Compound & Space group & Case & Theory & Remark & Result \\
\hline
YSI & - & two-dimensional crystal & GGA-PBEsol & - & conduction band minimum below the vacuum level 3.89 eV \\
Ag2HgSiSeTe3 & Cm & (010) surface, 8.8 Å film & HISS & - & theoretical min. direct gap 2.302 eV \\
Si₃CSn₂ (010) & Cm & 3.8 Å thick layer & GGA-PBEsol & - & E_vac − E_VBM 4.84 eV \\
cubic titanium(IV) sulfide & Fd-3m & point defect Ca_Ti, 1 in every 16 substituted & rMS-RPBEl & doubtful: it includes the strain energy of another functional's geometry & substitution energy 1.61 eV \\
MgZn4O5 & Immm & (010) surface, 6.4 Å film & HSE & - & mean nearest-neighbour distance 2.111 Å; slab thickness d between the centres of the outermost atoms 4.298 Å; minimum interatomic distance 2.055 Å \\
Co₃Ga & Fm-3m & - & PBEsol+DMFT & - & largest paramagnetic-state d-shell local moment at long times 1.693 μB; largest equal-time local magnetic moment of any d shell 1.912 μB \\
HgZn₇S₄Te₄ & P3m1 & point defect As_Te (site 4 of 4), 1 in every 12 substituted & HSE & - & theoretical largest spacing between adjacent energy levels near the Fermi level 0.269 eV; theoretical ε(lowest unoccupied) − ε(highest occupied) 0.000 eV \\
Mg₂CdZnO₄ & Pm & point defect Ga_Cd (site 1 of 2), 1 in every 4 substituted & r²SCAN & - & substitution energy -1.22 eV \\
TaWMoSi₆ (110) & I4mm & 4.5 Å thick layer & r2SCAN+SOC & doubtful: it includes the strain energy of another functional's geometry & surface energy 2.23 J m-2 \\
GdCuO2 & P63/mmc & Sc substituting for Gd, 1 in 8 & GGA-PBEsol & - & M_tot per cell 49 μB; maximum local spin moment 6.838 μB \\
D022 vanadium trialuminide & - & point defect Ge_V, 1 in every 9 substituted & HSE & - & substitution energy 4.14 eV \\
AlB2-type yttrium diboride & - & - & optB88-vdW & - & electronic density of states near the Fermi level (within about 0.4 eV) 0.338 states/eV per atom \\
BaTiN₂ & P4/nmm & - & PBEsol+DMFT & - & largest paramagnetic-state d-shell local moment at long times 0.062 μB; largest equal-time local magnetic moment of any d shell 1.382 μB \\
Sr₂RuGa₆ & P-3 & point defect Ge_Ga, 1 in every 18 substituted & r²SCAN & - & lattice parameter a 6.026 Å; c lattice constant 5.828 Å; mean dopant-site bond length (CN = 3) 2.626 Å; volume change per atom 0.167 % \\
ZrMnGe & - & (001) film, about 14 Å thick (on the ordered crystal's own axes) & GGA-PBEsol & - & net spin moment 0.39 μB per atom \\
La₂Zn₄SnGe₃ & C222 & point defect In_Ge (4-fold site), 1 in every 9 substituted & r²SCAN & doubtful: it includes the strain energy of another functional's geometry & substitution energy -0.16 eV \\